First-principles data

r2SCAN meta-GGA run on ZnAg4Ca5 (space group P4/mmm), (110) slab, outermost layer ZnAg4Ca5, subsurface ZnAg4Ca5 finished: surface energy σ = 0.67 J m-2
r2SCAN meta-GGA run on V3GeN (space group Cmcm), (130) slab, outermost layer Ge, subsurface 3 V finished: surface energy σ = 1.40 J m-2